Crystal  Case  Method  Remark  Lower limit of log10 of the uptake rate on W(110) over that on SiO2 (250 °C)  Lower limit of log10 of the uptake rate on W(110) over that on SiO2 (350 °C)  Upper limit of log10 of the uptake rate on W(110) over that on SiO2 (250 °C)  Upper limit of log10 of the uptake rate on W(110) over that on SiO2 (350 °C)
bare W(110) as against amorphous SiO2 with 4.1 × 10¹⁴ OH/cm²  initial uptake of tricarbonyl(trimethylenemethane)ruthenium after the inhibitor 3-hexyne (100 Pa; a full layer wherever it stays), precursor pressure of 10 Pa  transition-state theory on optB88-vdW//r2SCAN+rVV10 (no better than guessing on published processes)  r2SCAN+rVV10 missed its lab check on sticking probabilities; first steps on ideal surfaces, not a film's selectivity; one patch of a glass that a learned potential made; the limits are for a further step that takes 1 s or no time; the reference surface relaxed to a lower form; the slab has a lower form; this approach missed its lab check on selectivity; uptake on W(110) is rough  -22.4  -19.1  -20.2  -15.1